| Compound | Space group | Case | Functional | Density of electronic states g(E) within roughly 0.4 eV on either side of the Fermi level [states/eV per atom] |
|---|---|---|---|---|
| hexagonal niobium molybdenum nitride NbMoN2 | P-6m2, no. 187 | neutral Nb monovacancy, 36 atoms/cell | PBE | 0.436 |